Simulation summary

Sn$_3$Pb$_3$S$_2$Se$_4$ (space group #164), uniaxial strain ε = +2.25% along [1-100] / PET-OMAD-S (machine-learned potential) (remark: without LO-TO splitting) / highest phonon wavenumber at q = 0 (without LO–TO splitting) 208 cm^-1
PbSnSe$_4$O$_{12}$ (space group #2) / r2SCAN / static dielectric constant ε$_0$ 9.3
Cu$_2$EuSrAs$_2$ (space group #164) / r2SCAN / D(E) averaged from about 0.2 eV below to about 0.2 eV above E$_F$ 0.548 states/eV per atom / spin polarization P close to the Fermi level 97.12 % / Voigt–Reuss–Hill shear modulus 46.61 GPa / E$_{Hill}$ 113.4 GPa / C$_{11}$ 153.8 GPa / C$_{12}$ 36.98 GPa
Ba2SrRuS6 (space group I4/m) / PBEsol / volume 24.0 Å3/atom
In$_2$SeBr$_6$ (space group #87) / r2SCAN / heat of formation -0.56 eV/atom
InNi$_2$Ba$_2$ (space group #166), at p = 2 GPa / r2SCAN / lowest zone-center optical phonon frequency (negative if imaginary) 30.31 cm^-1
TiAuAl (space group P-6m2) / HSE06 / bulk modulus 144 GPa
ordered Cd$_{0.25}$Mg$_{0.75}$Te (space group #25) / r2SCAN (remark: without LO-TO splitting) / highest phonon wavenumber at q = 0 (without LO–TO splitting) 275 cm^-1
ordered Cd$_{0.8}$Hg$_{0.2}$S$_{0.8}$Te$_{0.2}$ (space group #44) / PBEsol / volume 26.5 Å3/atom
NiRuSr (space group #74) / SevenNet-0 (machine-learned potential) / lowest zone-center optical phonon frequency (negative if imaginary) -50.68 cm^-1
PtIrBa$_2$O$_6$ (space group #225) / SCAN (remark: not the ground state) / D(E) averaged from about 0.2 eV below to about 0.2 eV above E$_F$ 1.204 states/eV per atom
CaSn3Se4 (space group Cmmm) / PBEsol / Voigt–Reuss–Hill shear modulus 29.13 GPa / E$_{Hill}$ 74.26 GPa / Voigt-Reuss-Hill Poisson ratio ν$_{VRH}$ 0.275 / aggregate compressional wave velocity V$_P$ 4.090 km/s / polycrystalline shear wave velocity 2.279 km/s / θ$_D$^el 253.9 K